First-principles data

Crystal, Case, Theory, Remark, 200 eV total electron ionisation (EI) cross-section [Å²], 500 eV total electron ionisation (EI) cross-section [Å²], 1000 eV total electron ionisation (EI) cross-section [Å²]
gaseous ClNO2, name: nitryl chloride, binary-encounter-Bethe (BEB) theory on G0W0 levels//ωB97X-D3(BJ), not checked against measurements, 6.33, 3.91, 2.42
gaseous 2-C5F8, name: octafluoro-2-pentyne, binary-encounter-Bethe (BEB) theory on G0W0 levels//ωB97X-D3(BJ), not checked against measurements, 15.0, 9.94, 6.34
gaseous SeOF2, name: difluorooxoselenium, binary-encounter-Bethe (BEB) theory on G0W0 levels//ωB97X-D3(BJ), not checked against measurements, 6.18, 3.97, 2.49
gaseous SnMeF3, name: trifluoro(methyl)tin, binary-encounter-Bethe (BEB) theory on G0W0 levels//ωB97X-D3(BJ), not checked against measurements, 8.14, 5.17, 3.23